Calculated properties

compound  space group  system  method  calculated widest band gap in the vicinity of the Fermi level [eV]  calculated E_LUMO − E_HOMO [eV]  experimental value
SiO2  P1  oxygen-site nitrogen (N_O) (site 3 of 8), 1 in 16  PBE  4.001  0.914  undoped SiO2 (phase not stated): band gap = 9.0 eV (indirect)
W2S3Se  P3m1  -  HSE06  1.184  1.184  -